We ran HSE06-D3(BJ)//r2SCAN+rVV10 on the etch step (*O)2SiF2 + HBr(g) → (*O)SiBrF2 + *OH (HBr breaking the Si-O back bond) on α-quartz SiO2(0001) with a geminal silanol density of 9.7 nm⁻² (simulation cell of 1.44 nm²) and found that its calculated electronic band gap of the thin slab prior to the step, with surface states included is 7.41 eV, its slab HOMO energy vs. vacuum before the reaction step is -9.11 eV, its slab LUMO energy vs. vacuum before the reaction step is -1.70 eV, its calculated Eg of the thin slab at the TS, surface states included is 6.49 eV and its calculated E_gap (thin slab, incl. surface states, products adsorbed) is 7.05 eV.
We ran r2SCAN on an O atom (bonded to 1 In, 2 Ga and 1 Zn; 3.08 Å from the defect) at interstitial H (charge -1; as H on metal; nearest metals Zn at 1.8 Å, In at 1.9 Å, Ga at 2.6 Å, Zn at 2.7 Å and Ga at 3.4 Å) in a-InGaZnO4 (low density, 5.53 g/cc) (remark: such values missed their lab check; a learned potential made the glass; usually not the lowest form at this charge) and found that its oxygen-17 quadrupolar coupling C_Q is 2.30 MHz and its EFG asymmetry parameter η is 0.10.